First-principles data

At the r2SCAN level, an extra Li atom in amorphous Hf41Si11N48 (relaxed from the largest voids, mean over sites) (remark: a learned potential made the glass) shows a Li Bader charge at the local minimum of 0.87 e, a volume of the Bader basin of Li at its resting site of 3.4 Å³, a magnetic moment of Li at rest of 0 μB and a separation of the lithium atom from its closest neighbor in the relaxed state of 1.99 Å.
At the r2SCAN level, an extra Li atom in amorphous GeSe (charge +1, mean over cells) (remark: a learned potential made the glass) shows an atoms-in-molecules charge of Li in the pre-migration state of 0.90 e, a net spin moment at the start of migration of 0.0 μB, a nearest-neighbor distance of Li in the initial state of migration of 2.62 Å and a glass strain energy at the initial minimum of the migration path of 0.13 eV.
At the r2SCAN level, lithium interstitial in amorphous Ta40W35Si25 (starting positions at the largest voids, after relaxation, mean over sites) (remark: a learned potential made the glass) shows a Bader charge of Li at the transition state of the easiest hop of 0.79 e, a volume assigned to lithium by Bader partitioning at the transition state of the lowest-activation-energy hop of 2.7 Å³, a local magnetic moment of Li at the transition state of the lowest-barrier jump of 0 μB and a nearest-neighbour distance of Li at the saddle point of the lowest-barrier hop of 2.25 Å.
At the r2SCAN level, Li diffusion by exchange with a vacancy in orthorhombic ZrSi2 in #63 (Si-site substitution with a V_Si partner, c < a < b setting) shows a Q_Bader(Li), lowest-energy state of 0.83 e, a local magnetic moment on Li in the most stable configuration of 0 μB, a defect-induced volume change upon relaxation, lowest-energy state of -3.1 Å³, a shortest Li-Si distance in the lowest-energy state of 2.60 Å and a shortest Li-Zr distance in the lowest-energy state of 2.90 Å.
At the r2SCAN level, the (Li_i + Ge_Si) complex in alpha-quartz SiO2 in #154 (charge -1, atom: Li with 4 O at 1.74 to 2.18 Å, part of the defect) shows a net Bader charge on Li in the ground state of 0.86 e.
According to r2SCAN, Li diffusion by exchange with a vacancy in trigonal Ni2Al3 in #164 (Al-site substitutional–vacancy pair, vacancy also on the Al site) (remark: in the lowest pair an atom of Ni has filled the Al vacancy and left its own site empty) has a Q_Bader(Li), lowest-energy state of 0.85 e, a local magnetic moment on Li in the most stable configuration of 0 μB, a defect-induced volume change upon relaxation, lowest-energy state of -4.5 Å³, a shortest Li-Ni distance in the lowest-energy state of 2.52 Å and a shortest Li-Al distance in the lowest-energy state of 2.86 Å.
According to r2SCAN, lithium interstitial in amorphous NbN (starting positions at the largest voids, after relaxation, mean over sites) (remark: a learned potential made the glass) has a Bader charge of Li at the transition state of the easiest hop of 0.84 e, a volume assigned to lithium by Bader partitioning at the transition state of the lowest-activation-energy hop of 2.7 Å³, a local magnetic moment of Li at the transition state of the lowest-barrier jump of 0 μB and a nearest-neighbour distance of Li at the saddle point of the lowest-barrier hop of 1.83 Å.
According to r2SCAN, Li diffusion by exchange with a vacancy in cubic IrAl in #221 (Al-site substitutional–vacancy pair, vacancy also on the Al site) has a Bader charge on Li at the saddle point of 0.85 e, a magnetic moment of Li at the transition state of 0 μB, a defect relaxation volume in the saddle-point configuration of -2.6 Å³, a d_min(Li-Ir) at the TS of 2.60 Å and a d_min(Li-Al) at the TS of 2.92 Å.